DFT results

DFT (r2SCAN) predicts that the Ca2Pt4Al3 (101) surface (space group Cmce, orthorhombic) has a surface energy γ of 1.3 J/m².
DFT (LDA) gives the TaRu5 (10-10) surface (space group P-62m, hexagonal) a surface energy γ of 3.4 J/m².
DFT (r2SCAN) gives the Cu13Ge2 (031) surface (space group P-1, triclinic) a surface energy γ of 1.2 J/m².
DFT (r2SCAN) gives the strontium manganite (211) surface (space group Pm-3m, cubic) (remark: may be polar) a surface energy γ of 2.1 J/m².
r2SCAN+rVV10 gives the (02-21) surface of LiTaWO6 (space group R3) a surface energy γ of 1.2 J/m².
DFT (r2SCAN) predicts that the Bi7CoAl8(BO3)16 (001) surface (space group C2, monoclinic) has a surface energy γ of 0.8 J/m².
DFT (r2SCAN) predicts that the Ti2VMo2 (10-14) surface (space group R-3m, rhombohedral) has a surface energy γ of 2.5 J/m².
DFT (r2SCAN) gives the ErRhSn (20-21) surface (space group P-62m, hexagonal) a surface energy γ of 1.3 J/m².
DFT (r2SCAN) predicts that the Laves phase Ti2Ni3Si (10-11) surface has a surface energy γ of 2.4 J/m².
DFT (r2SCAN) gives the YZr5N4 (201) surface (space group C2/m, monoclinic) a surface energy γ of 2.0 J/m².
r2SCAN+rVV10 gives the Ba2Bi2O5 (100) surface (space group P2_1/c, monoclinic) a surface energy γ of 0.5 J/m².
r2SCAN+rVV10 predicts that the Ag2HgGeSe3S (11-1) surface (space group Cm, monoclinic) (remark: perhaps lowered by a distortion) has a surface energy γ of 0.4 J/m².
r2SCAN+U+rVV10 predicts that the spinel cadmium ferrite (100) surface (space group Fd-3m, cubic) has a surface energy γ of 1.4 J/m².
r2SCAN+rVV10 gives the germanium diselenide (111) surface (space group Fdd2, orthorhombic) a surface energy γ of 0.2 J/m².
DFT (r2SCAN) predicts that the (100) surface of Mo2AlGe3 (space group P1) has a surface energy γ of 1.9 J/m².
DFT (r2SCAN) gives the (10-11) surface of Mg2RhZn3 (space group R-3m) a surface energy γ of 1.3 J/m².
DFT (r2SCAN) gives the Ag16Cu8AuP7Se32 (01-1) surface (space group P1, triclinic) (remark: may be polar) a surface energy γ of 0.2 J/m².
DFT (r2SCAN) gives the L12-ordered NiPt3 (221) surface a surface energy γ of 1.9 J/m².
DFT (r2SCAN) gives the (130) surface of La2Pd5Cu5 (space group Cmmm) a surface energy γ of 1.4 J/m².
r2SCAN+rVV10 gives the ZnIn2SnAs4 (110) surface (space group I-42m, tetragonal) a surface energy γ of 0.7 J/m².
DFT (r2SCAN) gives the MgAg7Zn4 (101) surface (space group P-1, triclinic) a surface energy γ of 0.9 J/m².
DFT (r2SCAN) predicts that the (101) surface of Tl3ZnCl5 (space group I4/mcm) has a surface energy γ of 0.1 J/m².
DFT (LDA) gives the Ti6Ge5 (010) surface (space group Ibam, orthorhombic) a surface energy γ of 1.8 J/m².
DFT (r2SCAN) gives the LiScTe2 (10-11) surface (space group P-3m1, trigonal) a surface energy γ of 0.4 J/m².